First-principles data

r2SCAN+rVV10 predicts that the reaction O-H* + O-Zr(C5H5)(NMe2)2* → (O)2Zr(C5H5)(NMe2)* + HNMe2 (later ligand exchange; following O-H* + ZrCp(NMe2)3 → O-Zr(C5H5)(NMe2)2* + HNMe2; the grafted Zr is bonded to two O of the surface) on hydroxylated monoclinic HfO2(-111) surface with terminal and bridging OH densities of 2.3 and 2.3 nm⁻², respectively (cell cross-section 1.31 nm² parallel to the surface) (remark: not checked against measurements) has a net reaction energy to the desorbed, separated products of 1.45 eV, a reaction energy to separated products at the most favorable site found of 0.97 eV, a reaction energy, final state = products on the surface before desorption of 0.82 eV and a desorption energy of the volatile product of 0.63 eV. rev-vdW-DF2 predicts that the dissociation of adsorbed NH3 into adsorbed NH2 and H on Mo(321) with 2.4 preadsorbed Cp ligands per nm² (1.67 nm² of surface per periodic cell) (remark: not checked against measurements; the layer rearranges into a lower form than its reference; the layer has a lower arrangement that the search missed) has a surface reaction energy ΔE, each adsorbate in its own cell of -1.41 eV.